Simulation summary

compound & functional & remark & barrier height from the separately adsorbed reactants [eV] \\
\hline
the reaction CH3CH2OH* + F* → CH3CH2O* + HF* on Ru(0001) & optB88-vdW//rev-vdW-DF2 & the same calculation in rev-vdW-DF2 missed its lab check; a lower minimum lies just before the saddle & 0.16 \\
conversion of surface-bound N(CH$_3$)$_2$ and H$_2$O into surface-bound HN(CH$_3$)$_2$ and OH on Mo(321) & optB88-vdW//rev-vdW-DF2 & the same calculation in rev-vdW-DF2 missed its lab check & 0.60 \\